Simulation summary

According to DFT-PBE, anti-Ruddlesden-Popper Ca4OSb2 (I4/mmm) (+1.6% biaxial strain in the (001) plane) has an average electron effective mass of 0.23 m_0.

At the mBJ level, Pb2HfSnO6 (P4/mmm) shows an average electron effective mass of 0.35 m_0.

At the PBEsol+U level, CdMgO3Zn (Cm) shows an average electron effective mass of 0.21 m_0.

At the rev-vdW-DF2 level, Br6NiSn (R3) shows an average electron effective mass of 2.30 m_0.

At the RPBE level, berlinite AlO4P (P3_221) (at 10 GPa) shows an average electron effective mass of 0.48 m_0.

At the DFT-PBE level, As3Ga5P2 (R3m) (-4.5% biaxial strain in the (0001) plane) shows an average electron effective mass of 0.06 m_0.

According to GLLB-SC, InKTe2 (I4/mcm) (on the lattice of TlInTe2) has an average electron effective mass of 0.25 m_0.

According to revPBE, AlGa3O6 (Cm) (-1.5% biaxial strain in the (010) plane) has an average electron effective mass of 0.28 m_0.

At the GFN1-xTB (tight binding) level, Mo2Se7TeW2 (Pm) (+1.5% biaxial strain in the (100) plane) (remark: doubtful: it relaxed to a cell whose proportions differ from the given one's by over 8%) shows an average electron effective mass of 1.11 m_0.

At the DFT-PBE level, CdGaInO4 (R3m) shows an average electron effective mass of 0.13 m_0.

At the RPBE level, chalcopyrite GeP2Zn (remark: doubtful) shows an average electron effective mass of 0.37 m_0.

At the DFT-r2SCAN level, Mo3S8W (Imm2) (+1% uniaxial strain along [100]) (remark: doubtful) shows an average electron effective mass of 0.59 m_0.

At the DFT-PBEsol level, Mg2S3SeZn2 (P3m1) (+0.8% biaxial strain in the (10-10) plane) shows an average electron effective mass of 0.19 m_0.

According to PBEsol+U, Ca2TiSnO6 (P4mm) (remark: doubtful) has an average electron effective mass of 0.48 m_0.

According to DFT-PBEsol, Ag2I3K (Cmcm) has an average electron effective mass of 0.25 m_0.

According to DFT-PBE, GeO2SiSr6 (Pmma) (Pmma order with 67% unlike pairs) (remark: doubtful: the gap is so narrow that the bands may be inverted) has an average electron effective mass of 0.10 m_0.

At the DFT-PBEsol level, NaReS4 (I4_1/amd) shows an average electron effective mass of 0.65 m_0.

At the r2SCAN+rVV10 level, PbCdSe2 (Cm) (remark: doubtful) shows an average electron effective mass of 0.84 m_0.

At the rev-vdW-DF2 level, Al3B5N8 (Amm2) (at 6 GPa) shows an average electron effective mass of 0.82 m_0.

According to DFT-PBEsol, AgH2NaO2 (Pma2) (+2.4% biaxial strain in the (010) plane, other dimensions held) has an average electron effective mass of 0.68 m_0.

At the DFT-PBEsol level, Cd2Zn2SeSTe2 (P3m1) shows an average electron effective mass of 0.09 m_0.

At the DFT-PBEsol level, HfKLaO6Ti (F-43m) (at 3 GPa) shows an average electron effective mass of 0.59 m_0.

According to DFT-PBEsol, Cs2LiInCl6 (P4/mmm) (-1.6% biaxial strain in the (001) plane) (remark: doubtful: the differences between the cells may be largely numerical noise or rounding) has an average electron effective mass of 0.60 m_0.

At the DFT-PBE level, GeSi10Sn (Cm) (-3% biaxial strain in the (100) plane) (remark: doubtful: the gap is so narrow that the bands may be inverted) shows an average electron effective mass of 0.34 m_0.